According to HSE06, the (101) surface of YSc4Pd5 (#123) (d_slab = 9.8 Å) has a computed E_g of 0.0 eV.

According to SCAN+rVV10, the (110) surface of MgHfIr2 (#123) (d_slab = 4.5 Å) (remark: doubtful: it includes the strain energy of another functional's geometry) has a surface energy σ of 2.3 J m⁻².

According to optB86b-vdW, HfTiVSi2Ge (Pmmn) (remark: doubtful: it includes the strain energy of another functional's geometry) has a heat of formation of -0.4 eV per atom.

According to r2SCAN, Pd2NiTe6 (#162) has a length of lattice vector a of 6.938 angstrom, a unit-cell parameter c of 5.285 angstrom, a mass density of 7.816 g/cc, a mean nearest-neighbor separation of 2.622 angstrom and an average distance from Pd to its 6 nearest neighbors of 2.715 angstrom.

According to RS-DDH, Zn8S4Se3Te (Pmm2) has a computed width of the largest electronic gap close to E_F of 2.067 eV and a computed gap between the highest occupied and lowest unoccupied levels of 2.067 eV.

At the PBEsol level, SrZn2F6 (#162) shows a shear modulus (VRH average) of 25.69 GPa, a Hill Young's modulus E_H of 69.04 GPa, an elastic constant C11 of 113.6 GPa, an elastic constant C12 of 64.77 GPa, an elastic constant C13 of 58.26 GPa and an elastic constant C33 of 84.31 GPa.

According to HSE06, the (100) surface of HfTiV2O8 (#65) (d_slab = 9.7 Å) has a magnetization M of 0.2 μB/atom.

According to HISS, the (10-10) surface of LaScCu4 (#191) (d_slab = 7.3 Å) has a computed E_g of 0.0 eV.

According to MS2, Cu2HfSSe2 (#2) has a computed width of the largest electronic gap close to E_F of 0.714 eV and a computed gap between the highest occupied and lowest unoccupied levels of 0.714 eV.

At the PBEsol level, PtNi2Cu3 (Cm) shows a length of lattice vector a of 10.82 angstrom, a b lattice parameter of 2.604 angstrom and a unit-cell parameter c of 5.128 angstrom.

At the r²SCAN+rVV10 level, Cs2MnSe2 (Ibam) (remark: not the ground state) shows a maximum local spin moment of 4.450 μB.

According to SOGGA, the (11-20) surface of RbRuF6 (rubidium hexafluororuthenate(V)) (#166) (d_slab = 11.7 Å) has a magnetization M of 0.4 μB/atom.

According to LDA, MgAu2ZnAl (#156) (remark: doubtful: it includes the strain energy of another functional's geometry) has a heat of formation of -0.4 eV per atom.

According to r2SCAN, a Zr dopant on a Nb site in Ti2NbSn (#131) (1 in every 8 substituted) has an energy of substitution of -0.1 eV.

According to LDA, Hf3Au5 (#123) has a mean density of states in a window of roughly ±0.2 eV centred on E_F of 0.551 states/eV per atom.

At the PET-OMat-S (machine-learned potential) level, Co3Ga4 (#166) shows a heat of formation of -0.3 eV per atom.